{"formula": "cesium tellurite", "sg": "P3", "xc": "DFT-HSE06", "calculated widest gap in the density of states around EF [eV]": 4.725, "calculated energy gap between occupied and unoccupied states [eV]": 4.725}
{"formula": "CoCsF3", "sg": "P63/mmc", "xc": "PBEsol+DMFT", "largest persistent d-electron local moment in the paramagnet [Bohr magnetons]": 2.926, "maximum short-time (τ = 0) d-shell moment [Bohr magnetons]": 2.938}
{"formula": "Fe2Ni4Pt (010)", "sg": "Cm", "case": "3.9 Å thick film", "xc": "DFT-r2SCAN", "total magnetic moment per atom [Bohr magnetons per atom]": 1.43}
{"formula": "Li3MnPt4Sn4", "sg": "P-43m", "xc": "DFT-r2SCAN", "remark": "not the ground state", "bulk elastic modulus [GPa]": 92}
{"formula": "BaSr3Ge2As4", "sg": "P21", "xc": "DFT-r2SCAN", "threshold energy for strong absorption (10 per micrometer) [eV]": 1.480, "optical reflectivity at a wavelength of 589 nm [%]": 37.31, "index of refraction at 589 nm": 3.708, "imaginary part of the refractive index at 589 nm": 1.223, "index of refraction at 193 nm": 1.447, "imaginary part of the refractive index at 193 nm": 1.967}
{"formula": "Al2As7Ga6Sb", "sg": "Pmm2", "case": "neutral As vacancy (V_As) (site 2 of 4), 32-atom supercell", "xc": "DFT-HSE06", "remark": "doubtful", "net spin magnetisation per cell [Bohr magnetons]": 0.000, "largest single-site spin moment (m_max) [Bohr magnetons]": 0.000}
{"formula": "AlCoCuTa", "sg": "F-43m", "xc": "WC", "remark": "doubtful: it includes the strain energy of another functional's geometry", "formation energy [eV per atom]": -0.29}
{"formula": "KSe3Tl", "sg": "Cmc21", "case": "Sn on the Tl site (Sn_Tl), 1 of 8 replaced", "xc": "DFT-r2SCAN", "remark": "doubtful", "substitutional energy [eV]": 0.84}
{"formula": "Fe4Mo", "sg": "I4/m", "xc": "DFT-PBEsol", "lowest Γ-point phonon frequency excluding acoustic modes (imaginary reported as negative) [1/cm]": 189.0}
{"formula": "BaTa2O6", "sg": "P4/mmm", "case": "neutral Ta vacancy, 36-atom cell", "xc": "DFT-r2SCAN", "mean outward displacement of first-shell atoms from the defect site [Å]": 0.091, "maximum displacement of a host atom from its unrelaxed position [Å]": 0.205}
{"formula": "Cu4GeMg2S6Se2Si", "sg": "Cm", "xc": "optB88-vdW", "remark": "doubtful: it includes the strain energy of another functional's geometry", "formation energy [eV per atom]": -0.71}
{"formula": "C2CdCoO6", "sg": "R-3", "xc": "optPBE-vdW", "largest single-site spin moment (m_max) [Bohr magnetons]": 2.601}